Computed values

AgBiGeTe3 (P21/m, #11) was studied in r2SCAN+rVV10, where its average QTAIM atomic volume of Ag equals 20.3 Å3, its average QTAIM atomic volume of Bi equals 27.4 Å3, its average QTAIM atomic volume of Ge equals 20.5 Å3 and its average QTAIM atomic volume of Te equals 34.8 Å3.
Within r2SCAN, intermetallic Sc6IrPd5 (Cmmm, #65) is found to have a volume-normalized absorption cross section of a small nanosphere in water (400–700 nm) of 29 μm²/μm³ and a volume-normalized absorption cross section of a small nanosphere in water (700–1350 nm) of 6.4 μm²/μm³.
CsK3Te2 (cesium potassium telluride) (Pmc21, #26) was studied in r2SCAN+rVV10, where its Cs 5p electron count per atom (filled states) equals 6.0, its occupied Cs 5p band center relative to the valence band maximum equals -8.37 eV, its K 3p electron count per atom (filled states) equals 6.0, its occupied K 3p band center relative to the valence band maximum equals -13.71 eV, its Te 5s electron count per atom (filled states) equals 1.8 and its occupied Te 5s band center relative to the valence band maximum equals -8.90 eV.
Within r2SCAN, BaGaF5 (barium gallium fluoride) (P21, #4) is found to have a compression modulus of 52 GPa.
Within r2SCAN, intermetallic Hf4IrAg (P4/mmm, #123) is found to have an interband ε_2 at 0.5 eV of 45, an interband ε_2 at 0.75 eV of 50, an interband ε_2 at 1 eV of 38, an interband ε_2 at 1.25 eV of 28, an interband ε_2 at 1.5 eV of 26 and an interband ε_2 at 2 eV of 20.
KLiCeBr6 (potassium lithium cerium bromide) (P-31c, #163) was studied in r2SCAN+rVV10, where its E(VB) − E(VB−1) equals 0.00 eV.
intermetallic GdAu2 (I4/mmm, #139) was studied in r2SCAN, where its CIELAB lightness L* equals 74, its CIE a* equals 1, its yellowness (b*) equals -1 and its chroma C* equals 1.
Within r2SCAN, La5Ti2O12 (lanthanum titanium oxide) (C2/m, #12) (remark: metallic, and in good metals electrons carry most of the heat) is found to have a K/μ of 2.67, a longitudinal sound velocity of 6.01 km/s, a transverse speed of sound of 3.00 km/s, a mean sound speed of 3.37 km/s, a Debye temperature T_D of 405 K and a minimum lattice thermal conductivity of 1.1 W/m·K.
K2PdP2 (Cmcm) was studied in r2SCAN+rVV10 shifted to the HSE06 gap, where its theoretical energy difference ΔE (absorption onset minus band gap) equals 0.42 eV, its lowest photon energy with direct absorption coefficient α_dir ≥ 10 μm⁻¹ equals 2.37 eV, its α at 589 nm (direct transitions only) equals 0.53 per μm and its ideal solar conversion efficiency of a 0.5 micron thick PV cell without phonon-assisted absorption equals 17.3 %.
Ni15PtGe4 (nickel platinum germanide) (P4/mmm, #123) was studied in r2SCAN, where its Pt-site μ_spin magnitude (incl. SOC) equals 0.33 Bohr magnetons and its net μ_spin (SOC) equals 4.15 μB per formula unit.
Within r2SCAN+rVV10, CsNiPaSe3 (cesium nickel protactinium selenide) (P21/m, #11) is found to have a magnetic moment at the Ni site of -0.31 Bohr magnetons and a magnetic moment at the Pa site of 0.31 Bohr magnetons.
Ag4TeO5 (C2/c, #15) was studied in r2SCAN, where its m_e* (DOS) equals 0.58 m0, its conduction band effective density of states N_c at 300 K equals 1.1e+19 cm^-3, its ΔE to next CB equals 1.15 eV, its effective mass of a hole (m*_h) equals 6.3 m0, its effective hole mass for density of states calculations equals 11 m0 and its VB effective density of states at 300 K equals 8.6e+20 cm^-3.
Sr2InRhO6 (strontium indium rhodium oxide) (P21/c, #14) was studied in r2SCAN, where its enthalpy of formation equals -2.03 eV atom⁻¹.
Sc2ZrZn6 (P6/mmm) was studied in r2SCAN, where its interband ε_2 at 0.5 eV equals 55, its interband ε_2 at 0.75 eV equals 27, its interband ε_2 at 1 eV equals 28, its interband ε_2 at 1.25 eV equals 25, its interband ε_2 at 1.5 eV equals 19 and its interband ε_2 at 2 eV equals 12.
Within r2SCAN+rVV10, C6H7N3O (C2/c) is found to have an E(VB) − E(VB−1) of 0.00 eV.
Within r2SCAN, Ag2Ta2O7 (Fd-3m) is found to have an average QTAIM atomic volume of Ag of 16.3 Å3, an average QTAIM atomic volume of Ta of 8.8 Å3 and an average QTAIM atomic volume of O of 12.9 Å3.
Within r2SCAN+U, Co3AsO8 (C2/m, #12) is found to have an enthalpy of formation of -1.04 eV atom⁻¹.
Within r2SCAN, NiPt (C2/m) is found to have a density of states at the Fermi energy including spin-orbit interaction of 1.01 per eV per atom and an E_coh (SOC) of 4.94 eV atom⁻¹.
intermetallic Ca6AgGa5 (Cmmm, #65) was studied in r2SCAN, where its spectral extent of optical hyperbolicity equals 0.00 eV and its avg. Im ε_inter for λ from 800 to 2500 nm equals 23.
intermetallic La2YFeBi (P4/mmm, #123) was studied in r2SCAN+rVV10, where its reflectance at a wavelength of 450 nm equals 48 %, its reflectance at a wavelength of 550 nm equals 45 %, its reflectance at a wavelength of 633 nm equals 50 % and its reflectance at a wavelength of 650 nm equals 50 %.
intermetallic SrLaPdAg (Amm2, #38) was studied in r2SCAN, where its interband ε_2 at 3 eV equals 7.9 and its interband ε_2 at 5 eV equals 3.9.
intermetallic BaIrGa4 (Pmma, #51) was studied in r2SCAN, where its atomic volume equals 21.2 Å³/atom.
Within HSE06, Sr2Cu2GaAlO7 (Ima2, #46) is found to have a theoretical electronic band gap of 3.59 eV.
MoP2 (molybdenum diphosphide) (Cmc21, #36) was studied in r2SCAN, where its mean Bader effective charge Q_B of Mo equals 0.89 e and its mean Bader effective charge Q_B of P equals -0.45 e.
Within r2SCAN, intermetallic Zr6PtGa (Pm-3, #200) is found to have a Ga 4p electron count per atom (filled states) of 2.5 and an occupied Ga 4p band center relative to the Fermi level of -2.16 eV.
Within r2SCAN, intermetallic Zr2Pd4In3 (P-3m1, #164) is found to have a Zr 4d electron count per atom (filled states) of 2.9, an occupied Zr 4d band center relative to the Fermi level of -2.61 eV, a Pd 4d electron count per atom (filled states) of 9.3, an occupied Pd 4d band center relative to the Fermi level of -3.52 eV, an In 5s electron count per atom (filled states) of 1.1 and an occupied In 5s band center relative to the Fermi level of -6.43 eV.
Rb3AcU2Te6 (rubidium actinium uranium telluride) (C2/m, #12) was studied in r2SCAN+rVV10, where its m_e* (DOS) equals 0.71 m0, its conduction band effective density of states N_c at 300 K equals 1.5e+19 cm^-3, its spacing of the two lowest conduction bands in the spin channel of the CBM equals 0.19 eV, its energy distance to the bottom of the conduction band of opposite spin equals 0.29 eV, its effective mass of a hole (m*_h) equals 9.3 m0 and its effective hole mass for density of states calculations equals 10 m0.
MnSc2VO6 (manganese scandium vanadium oxide) (P1, #1) was studied in r2SCAN+U, where its theoretical smallest direct band-gap energy E_g,dir equals 1.28 eV.
Cs2WBr2Cl4 (I4/mmm) was studied in r2SCAN+U+rVV10 shifted to the HSE06 gap, where its theoretical energy difference ΔE (absorption onset minus band gap) equals 1.79 eV, its lowest photon energy with direct absorption coefficient α_dir ≥ 10 μm⁻¹ equals 3.25 eV, its α at 589 nm (direct transitions only) equals 0.00 per μm and its ideal solar conversion efficiency of a 0.5 micron thick PV cell without phonon-assisted absorption equals 2.4 %.
Be5Te3Se2 (I-4m2, #119) was studied in HSE06, where its theoretical electronic band gap equals 2.66 eV.
Within r2SCAN, Sn-119 Moessbauer spectrometry of intermetallic SrAuSn (C2/m, #12) is found to have an isomer shift (IS) at the Sn site relative to CaSnO3 or SnO2 of 2.07 mm/s, a QS(Sn) of -1.11 mm/s, a principal EFG component V_zz at the Sn site of 13.3 ×10²¹ V/m² and an electric field gradient asymmetry η at the tin nucleus of 0.13.
orthorhombic Bi5O7I was studied in r2SCAN+rVV10, where its enthalpy of formation equals -1.32 eV atom⁻¹.